* Ga4TiO8 [C2/m], face: (1 1 3): r²SCAN {113} Wulff area fraction 0.0 %